Calculated properties

| compound | space group | functional | colour CIELAB (L*) | colour CIELAB (a*) | colour CIELAB (b*) | colour CIELAB (C*) |
|---|---|---|---|---|---|---|
| LaPdGeSi | #63 | r2SCAN meta-GGA | 75 | 1 | 4 | 4 |
| UAl3C3 | #194 | r2SCAN meta-GGA | 66 | -2 | 5 | 5 |
| Ba2In3Al5 | P-4m2 | r2SCAN meta-GGA | 83 | -1 | -2 | 2 |
| HfIr2Si2 | #129 | r2SCAN meta-GGA | 73 | 2 | -2 | 2 |
| La4Ni4Bi3Sb5 | #115 | r2SCAN+rVV10 | 75 | -6 | 8 | 10 |
| ZrTiW4 | F-43m | r2SCAN meta-GGA | 81 | -1 | 3 | 3 |
| Ho7Rh3 | #186 | r2SCAN meta-GGA | 76 | 2 | -1 | 3 |
| Ta5Nb6Rh | Cmmm | r2SCAN meta-GGA | 83 | 1 | 5 | 5 |